Gd3InO (#221); r2SCAN; elastic shear modulus 48 GPa; E-modulus 121 GPa